Calculated properties

According to harmonic transition-state theory on rev-vdW-DF2, BHN(C(CH3)(NCH3))(CH3)* + H* formation from BH2N(C(CH3)(NCH3))(CH3)* on a (10-15)-oriented Ru surface (remark: this method missed its lab check on barriers) has a log10 of the forward rate constant in s⁻¹ (200 °C) of 12.3, a log10 of the forward rate constant in s⁻¹ (300 °C) of 12.4, a log10 of the forward rate constant in s⁻¹ (400 °C) of 12.5 and a log10 of the reaction probability per collision from the gas (300 °C) of 0.0. According to harmonic transition-state theory on r2SCAN+rVV10//rev-vdW-DF2, the reaction MoH* + H* → Mo* + H2* on Mo(111) (remark: the same calculation in rev-vdW-DF2 missed its lab check on barriers; a lower minimum lies just before the saddle; only an estimate, as no saddle converged) has a log10 of the forward rate constant in s⁻¹ (200 °C, per site at unit coverages) of 1.1, a log10 of the forward rate constant in s⁻¹ (300 °C, per site at unit coverages) of 3.4 and a log10 of the forward rate constant in s⁻¹ (400 °C, per site at unit coverages) of 5.0.